Within r2SCAN+rVV10, the (100) surface plane of NbS3-HP (P21/m) is found to have a work function φ of 5.08 eV.

Within r2SCAN+U+rVV10, triclinic ZnNiSb2O5 (P-1) is found to have a theoretical density of 5.94 g/cc and an energy relative to competing phases of 65 meV atom⁻¹.

tetragonal Fe3Ni4 (I4/mmm) was studied in DFT (r2SCAN), where its V/N equals 11.2 Å³ per atom.

The (110) surface plane of orthorhombic PoTeSe (Pmn21) was studied in r2SCAN+rVV10, where its surface energy per unit area equals 0.55 J m⁻².

Sb2SiS5 (I4mm) was studied in r2SCAN+rVV10, where its net magnetic moment μ equals 0.00 μB per atom.

Within DFT (r2SCAN), FeHf2ZrN5 (Cm) is found to have a maximum on-site magnetic moment of 3.15 μ_B, a μ0M of 0.00 T and an absolute value of the spin polarization at EF of 0.00 %.

monoclinic VAu5BeSb3 (C2/m) was studied in r2SCAN+rVV10, where its net magnetic moment μ equals 0.00 μB per atom.

Within r2SCAN+rVV10, triclinic KC12(PF6) (P-1) is found to have an E_form of -1.18 eV atom⁻¹.